[the Bethe-Salpeter equation (on r2SCAN's bands)] K2LiAlH3F3 (R3m): BSE binding energy of the lowest singlet exciton = 1.173 eV, energy offset ΔE of the lowest optically bright exciton from the lowest singlet state = 0.000 meV, total oscillator strength of the first bright excitonic transition = 9.49 per nm³, polarization-maximized oscillator strength of the lowest bright excitonic transition = 14.2 per nm³, E(S_1) − E(T_1) = 607.6 meV
[the Bethe-Salpeter equation (on r2SCAN's bands)] Ge2ON2 (Cmc21): BSE binding energy of the lowest singlet exciton = 0.339 eV, energy offset ΔE of the lowest optically bright exciton from the lowest singlet state = 0.000 meV, total oscillator strength of the first bright excitonic transition = 0.28 per nm³, polarization-maximized oscillator strength of the lowest bright excitonic transition = 0.9 per nm³, E(S_1) − E(T_1) = 89.0 meV
[the Bethe-Salpeter equation (on r2SCAN's bands)] Rb2PbO3 (Cmc2_1): BSE binding energy of the lowest singlet exciton = 0.823 eV, energy offset ΔE of the lowest optically bright exciton from the lowest singlet state = 0.000 meV, total oscillator strength of the first bright excitonic transition = 0.41 per nm³, polarization-maximized oscillator strength of the lowest bright excitonic transition = 1.2 per nm³, E(S_1) − E(T_1) = 318.2 meV
[the Bethe-Salpeter equation (on r2SCAN's bands)] Na2Ga2As2O7 (P-3), gap: G0W0: BSE binding energy of the lowest singlet exciton = 1.270 eV, energy offset ΔE of the lowest optically bright exciton from the lowest singlet state = 0.000 meV, energy spacing from the lowest singlet exciton (S_1) to the first nondark one = 0.000 meV, total oscillator strength of the first bright excitonic transition = 4.96 per nm³, polarization-maximized oscillator strength of the lowest bright excitonic transition = 7.4 per nm³, E(S_1) − E(T_1) = 838.2 meV
[the Bethe-Salpeter equation (on r2SCAN's bands)] NaBO2 (I-42d), gap: G0W0: BSE binding energy of the lowest singlet exciton = 1.002 eV, energy offset ΔE of the lowest optically bright exciton from the lowest singlet state = 0.000 meV, total oscillator strength of the first bright excitonic transition = 0.18 per nm³, polarization-maximized oscillator strength of the lowest bright excitonic transition = 0.3 per nm³, E(S_1) − E(T_1) = 170.0 meV
[the Bethe-Salpeter equation (on r2SCAN's bands)] RbMgSF (P3m1): BSE binding energy of the lowest singlet exciton = 0.623 eV, energy offset ΔE of the lowest optically bright exciton from the lowest singlet state = 0.000 meV, energy spacing from the lowest singlet exciton (S_1) to the first nondark one = 0.000 meV, total oscillator strength of the first bright excitonic transition = 3.91 per nm³, polarization-maximized oscillator strength of the lowest bright excitonic transition = 5.9 per nm³, E(S_1) − E(T_1) = 104.4 meV
[the Bethe-Salpeter equation (on r2SCAN's bands)] LiPO2F2 (C2/m), gap: G0W0: BSE binding energy of the lowest singlet exciton = 2.298 eV, energy offset ΔE of the lowest optically bright exciton from the lowest singlet state = 102 meV, energy spacing from the lowest singlet exciton (S_1) to the first nondark one = 102 meV, total oscillator strength of the first bright excitonic transition = 0.42 per nm³, polarization-maximized oscillator strength of the lowest bright excitonic transition = 1.2 per nm³, E(S_1) − E(T_1) = 407.8 meV
[the Bethe-Salpeter equation (on r2SCAN's bands)] KPO3 (Pnma), gap: G0W0: BSE binding energy of the lowest singlet exciton = 1.395 eV, energy offset ΔE of the lowest optically bright exciton from the lowest singlet state = 0.000 meV, energy spacing from the lowest singlet exciton (S_1) to the first nondark one = 0.000 meV, total oscillator strength of the first bright excitonic transition = 0.23 per nm³, polarization-maximized oscillator strength of the lowest bright excitonic transition = 0.7 per nm³, E(S_1) − E(T_1) = 199.9 meV